compound, symmetry, functional, result
TaSrBa2O6, C2/m, r²SCAN, net magnetic moment 0.10 μB per atom
WTaK2O6, Fm-3m, r2SCAN+U, "sizes of spin moments (with spin-orbit coupling, W) 0.33 μB"
InSc8S4, I4/m, r²SCAN, absorption of a small sphere in water (400 to 700 nm) 21 μm²/μm³; absorption of a small sphere in water (700 to 1350 nm) 8.0 μm²/μm³
ScAsO3, R3m, r2SCAN shifted to the HSE06 gap, onset of direct absorption at 1 per μm 5.79 eV; calculated onset above band gap 0.13 eV; onset of direct absorption at 10 per μm 5.80 eV; direct absorption at 589 nm 0.00 per μm; efficiency of an ideal solar cell 0.5 μm thick by direct absorption 0.0 %